{"formula": "BaZnO2(100) slab", "sg": "Pna2_1", "case": "12.6 Å film", "xc": "HISS", "computed energy band gap [eV]": 3.51}